According to r2SCAN+rVV10, Zr(10-10) (P63/mmc)/HfZrO4(001) (P21) [ferroelectric hafnia (100)] has a shortest film–substrate distance of 2.06 Å and an interfacial dipole energy of -0.345 eV.